When the neutral point defect v_Sn in SnAgPr [#186] (Sn-rich) is calculated with r²SCAN (remark: ends as Ag on Sn's site, 3.3 Å from a vacancy of Ag), the formation energy is 2.70 eV.